Simulation summary

NH₂/NH-terminated amorphous Si₃N₄ (4.3 NH₂/nm², 4.3 NH/nm²), reaction Mo(CO)6 → Mo(CO)5* + CO at a full inhibitor layer of 1,2,4-triazole (bound by triazole + NH2* → C2H2N3* + NH3; 3.4 per nm²), less one molecule per cell,, 1.16 nm² cell, gas at 10 Pa / transition-state theory on optB88-vdW//r²SCAN+rVV10 (remark: not checked against measurements; its edge-sharing tetrahedra may be unusually reactive; one patch of a glass that a learned potential made; the slab has a lower form; with estimated vibrations) / log10 of the rate constant from the adsorbed state in s⁻¹ at 250 °C -2.7